First-principles data

We ran HSE06 on Fr2Cs2CuBr3 (space group Cmmm, no. 65) and found that its theoretical Eg is 2.56 eV.

We ran HSE06 on ordered Hf1.25Zr0.75S (space group Cm, no. 8) and found that its theoretical Eg is 0.00 eV.